| Formula | Case | Theory | Net spin on the atom (in its Voronoi cell) [electrons] |
|---|---|---|---|
| silicon | V$_\text{Si}$–B$_\text{Si}$ pair, charge -1, spin 1, about C3v symmetry, nucleus: Si with 4 Si at 2.36 to 2.37 Å, 3.97 Å from the atom with the most spin, mean of 3 alike | r2SCAN on HSE06 geometries | 0.026 |